Computed values

With HSE06-D3(BJ)//r2SCAN+rVV10, we obtain for the reaction O-H* + HfCp(OMe)3 → O-Hf(C5H5)(OMe)2* + MeOH (HfCp(OMe)3 = (cyclopentadienyl)trimethoxohafnium) at a full inhibitor layer of bis(dimethylamino)dimethylsilane (bound by SiMe2(NMe2)2 + H* → SiC4H12N* + C2H7N; 2.1 per nm²) on a-SiO₂ with an OH site density of 4.1 sites/nm² (1.45 nm² cell) (remark: not checked against measurements; one patch of a glass that a learned potential made; the slab has a lower form) a transition-state energy relative to the separated reactants of -0.01 eV, an energy barrier with respect to the adsorbed state of 0.76 eV, a ΔE_TS, inhibited minus uninhibited surface, each at its best site of 1.15 eV, a reaction energy to the adsorbed products, relative to the separated reactants of -0.53 eV and an E(separated products) − E(separated reactants) of -0.22 eV.
Calculations on the reaction Ru(tmm)(CO)3 → Ru(tmm)(CO)2* + CO (Ru(tmm)(CO)3 = tricarbonyl(trimethylenemethane)ruthenium) at a full inhibitor layer of acetylacetone (enol) (bound by Hacac + NH2* → C5H7O2* + NH3; 3.4 per nm²), less one molecule per cell, on amorphous Si₃N₄ with 4.3 NH₂ and 4.3 NH per 100 Å² of surface (1.16 nm² cell) with optB88-vdW//r2SCAN+rVV10 (remark: not checked against measurements; from a constrained structure, not a true saddle; its edge-sharing tetrahedra may be unusually reactive; one patch of a glass that a learned potential made; the slab has a lower form) yield a transition-state energy relative to the separated reactants of 0.92 eV, an energy barrier with respect to the adsorbed state of 1.83 eV and a ΔE_TS, inhibited minus uninhibited surface, each at its best site of 0.22 eV.